DFT results

## ZrN (space group Fm$\bar{3}$m), O bound to the N vacancy, O at a site neighboring 6 Zr
r²SCAN results
O vibrational energy ħω (lowest of three modes, frozen host lattice): 44 meV
second-lowest of the three local vibrational mode energies of O (host atoms fixed): 44 meV
vibrational quantum hν of O in a rigid host (stiffest of three modes): 44 meV